Computed values

compound	system	theory	remark	log10(k_f/s⁻¹) at 300 °C starting from the adsorbed pre-reaction complex	log10(k_f/s⁻¹) at 400 °C starting from the adsorbed pre-reaction complex
(101) face of α-cristobalite (SiO2) bearing 4.9 single silanols (≡Si–OH) per square nanometre	reaction O-SiH2(NHtBu)* + NH3 → O-SiH(NH2)(NHtBu)* + H2 (co-reactant's ligand exchange; following O-H* + SiH2(NHtBu)2 → O-SiH2(NHtBu)* + tBuNH2; the grafted Si is bonded to one O of the surface), A_cell = 1.63 nm²	transition-state theory on RPBE//r2SCAN+rVV10	r2SCAN+rVV10 missed its lab check on barriers; a higher saddle may lie on the way	-3.2	-1.2